When the aqueous conversion of [Zn(C2H6O7P2)(H2O)4] (octahedral, singlet, ligand bound by 2 phosphoryl O, protonated at alcohol O and phosphoryl O ×2) to [Zn(C2H6O7P2)(H2O)3] (trigonal bipyramidal, singlet, ligand bound by 2 phosphoryl O, protonated at alcohol O and phosphoryl O ×2) (balanced by liquid water; ligand, in any protonation state: 1-hydroxyethane-1,1-diphosphonate) is calculated with ωB97M-V/SMD//B3LYP-D4 with no outer waters (remark: not checked against measurements), the standard Gibbs energy change at 25 °C is 9.3 kJ/mol.

When C on O's site in hexagonal La2O3 [P-3m1] (net spin 1 μB at charge +3 and 2 μB at charge +2, in a metastable form at charge +3) is calculated with HSE06 hybrid DFT (remark: one charge is never the lowest (negative U)), the mass-weighted displacement ΔQ between the charge states (+3/+2) is 3.25 amu^½ Å and the largest displacement of an atom between the charge states (+3/+2) is 0.14 Å.